Calculations on the (11-20) AlB3As4 surface [R3m, No. 160] (thickness t = 5.2 Å) with PBEsol yield a N(E) within ~0.2 eV of EF of 0.323 states/eV per atom.
With HSE06, we obtain for ScZrTe [P4/nmm, No. 129] a calculated energy gap of 0.0 eV.
With vdW-DF2, we obtain for a film, in (100) orientation, of SrMg2Ag4 (≈11-Å-thick layer with the outermost Ag substituted by Pd, indices in the ordered crystal's lattice basis) (remark: doubtful) a N(E) within ~0.2 eV of EF of 0.381 states/eV per atom.
Calculations on Mo substituting for Hf in Hf3N [P6322] (1 in 18) with r²SCAN yield a N(E) within ~0.4 eV of EF of 0.516 states/eV per atom.
With HSE06, we obtain for neutral Ag_{Pt} (6-fold site) in Pt2AgSe3 [P-3m1, No. 164] (relative to the pure elements, supercell of 36 atoms) (remark: doubtful: it includes the strain energy of another functional's geometry) an E_form of 1.8 eV.
Calculations on Rh2Co5 [R-3m, No. 166] with PBEsol yield a N(E) within ~0.4 eV of EF of 1.303 states/eV per atom, a spin polarisation in the vicinity of the Fermi level of -32.50 % and a highest spin magnetic moment among all atomic sites of 1.793 Bohr magnetons.
Calculations on Sc4ZnS2 [Cmcm, No. 63] with r²SCAN yield a unit-cell parameter a of 3.662 angstrom, a b-axis lattice constant of 11.93 angstrom and a unit cell dimension c of 12.54 angstrom.
Calculations on the (101) Ti4IrAu surface [P4/mmm, No. 123] (thickness t = 11.6 Å) with PBEsol yield a N(E) within ~0.2 eV of EF of 0.737 states/eV per atom.
Calculations on Ni_{Ir} (site 3 of 3) in RuIr3 [C2/m, No. 12] (site fraction 1/24) with PBEsol yield a N(E) within ~0.4 eV of EF of 0.931 states/eV per atom.
With HSE12s, we obtain for Sn_{Al} in Y3CuAl3Si2 [P31m, No. 157] (site fraction 1/9) a N(E) within ~0.4 eV of EF of 0.304 states/eV per atom.
Calculations on V3W6Cr2 [C2/m] with PET-OMat-S (machine-learned potential) yield a compression modulus of 254 GPa.
Calculations on a 2D slab of In5GaSe3S3 [Cm, No. 8] (1-layer) with optPBE-vdW yield an ionization energy of 6.2 eV.